Computed values

Compound; Space group; Theory; Result; measured
KCaNpCl₆; P3̄1c; r²SCAN+rVV10 shifted to the HSE06 gap; "refractive index for 589 nm light polarised normal to the c axis 1.66; index of refraction along c at a wavelength of 589 nm 1.63"; -
arsenic trisulfide; C2/m; r²SCAN+rVV10 shifted to the HSE06 gap; "principal refractive index at 589 nm (3° from a) 3.42; refractive index n for 589 nm light polarised almost normal to the a–b plane 4.21; b-axis refractive index at 589 nm 5.32"; As2S3 (amorphous): refractive index 2.521 (at 800 nm)
InHfTaO₆; P3̄1c; r²SCAN shifted to the HSE06 gap; "refractive index for 589 nm light polarised normal to the c axis 2.15; index of refraction along c at a wavelength of 589 nm 2.02"; -
YCuSe₂; P1; r²SCAN shifted to the HSE06 gap; "principal refractive index at 589 nm (48° from a) 3.04; principal refractive index at 589 nm (42° from a) 3.14; refractive index (589 nm, 29° from c) 3.19"; -
TlNpO4; C2/c; r²SCAN shifted to the HSE06 gap with spin–orbit coupling; "refractive index (589 nm, 41° from c) 2.23; b-axis refractive index at 589 nm 2.39; principal refractive index at 589 nm (25° from a) 2.45"; -
GaCrTiO₆; P4₂nm; r²SCAN+U shifted to the HSE06 gap; "refractive index for 589 nm light polarised normal to the c axis 3.49; index of refraction along c at a wavelength of 589 nm 2.96"; -
FrGdS₂; R3̄m; r²SCAN+rVV10 shifted to the HSE06 gap; "refractive index for 589 nm light polarised normal to the c axis 2.36; index of refraction along c at a wavelength of 589 nm 2.29"; -
CaTi₂F₁₀; C2; r²SCAN shifted to the HSE06 gap; "index of refraction along c at a wavelength of 589 nm 1.44; b-axis refractive index at 589 nm 1.53; index of refraction for 589 nm light polarized perpendicular to the bc-plane 1.56"; -
In₂CrSnCl₆; P1̄; r²SCAN+U+rVV10 shifted to the HSE06 gap; "refractive index (589 nm, 22° from c) 2.13; refractive index at 589 nm in a direction 13° from the b axis 2.16; principal refractive index at 589 nm (47° from a) 2.18"; -
LaAsS₃; P2₁/m; r²SCAN shifted to the HSE06 gap; "refractive index (589 nm, 3° from c) 2.78; b-axis refractive index at 589 nm 3.01; refractive index (589 nm, nearly ⊥ bc plane) 3.11"; -
Bi₂GeSe₄; R3̄m; r²SCAN+rVV10 shifted to the HSE06 gap; "refractive index for 589 nm light polarised normal to the c axis 6.58; index of refraction along c at a wavelength of 589 nm 5.47"; -
Tl₂PbGeCl₆; C2/m; r²SCAN shifted to the HSE06 gap with spin–orbit coupling; "refractive index (589 nm, nearly ⊥ bc plane) 2.40; b-axis refractive index at 589 nm 2.42; refractive index (589 nm, 6° from c) 2.50"; -
Pb₂UTeO₈; P2₁/c; r²SCAN shifted to the HSE06 gap; "refractive index (589 nm, 8° from c) 2.13; b-axis refractive index at 589 nm 2.15; refractive index (589 nm, nearly ⊥ bc plane) 2.23"; -
sodium nickel carbonophosphate; P2₁/m; r²SCAN+U shifted to the HSE06 gap; "b-axis refractive index at 589 nm 1.56; refractive index (589 nm, nearly ⊥ bc plane) 1.61; refractive index (589 nm, 4° from c) 1.64"; -
C₁₀H₁₀BiN₁₁; Cmc2₁; r²SCAN shifted to the HSE06 gap with spin–orbit coupling; "refractive index n along [100] at λ = 589 nm 2.18; b-axis refractive index at 589 nm 1.94; index of refraction along c at a wavelength of 589 nm 1.88"; -
NaCu₂PSe₄; I4̄2m; r²SCAN shifted to the HSE06 gap; "refractive index for 589 nm light polarised normal to the c axis 3.14; index of refraction along c at a wavelength of 589 nm 3.21"; -
SbPF₆; Pm; r²SCAN+rVV10 shifted to the HSE06 gap; "index of refraction for 589 nm light polarized perpendicular to the bc-plane 1.56; index of refraction along c at a wavelength of 589 nm 1.58; b-axis refractive index at 589 nm 1.59"; -
C13H14Cl2N2Pb; P21/m; r²SCAN+rVV10 shifted to the HSE06 gap; "principal refractive index at 589 nm (16° from a) 1.78; b-axis refractive index at 589 nm 1.89; refractive index (589 nm, 28° from c) 1.94"; -
Ba3MgH8; P63mc; r²SCAN shifted to the HSE06 gap; "refractive index for 589 nm light polarised normal to the c axis 2.12; index of refraction along c at a wavelength of 589 nm 2.15"; -
Zn₃ScGaO₆; R3m; r²SCAN shifted to the HSE06 gap; "refractive index for 589 nm light polarised normal to the c axis 1.96; index of refraction along c at a wavelength of 589 nm 1.94"; -
Ba₇Nb(BO₃)₆; R3̄; r²SCAN shifted to the HSE06 gap; "refractive index for 589 nm light polarised normal to the c axis 1.78; index of refraction along c at a wavelength of 589 nm 1.79"; -
C₁₀H₂₀CaN₂O₈S₂; P1̄; r²SCAN+rVV10 shifted to the HSE06 gap; "refractive index (589 nm, 43° from c) 1.57; principal refractive index at 589 nm (37° from a) 1.63; refractive index at 589 nm in a direction 46° from the b axis 1.66"; -
iron antimonate; Cmmm; r²SCAN+U shifted to the HSE06 gap; "refractive index n along [100] at λ = 589 nm 2.18; b-axis refractive index at 589 nm 2.11; index of refraction along c at a wavelength of 589 nm 2.25"; -
C6H12Cl6N8O2P6; P-1; r²SCAN+rVV10 shifted to the HSE06 gap; "principal refractive index at 589 nm (52° from a) 1.72; refractive index (589 nm, 12° from c) 1.74; refractive index at 589 nm in a direction 29° from the b axis 1.75"; -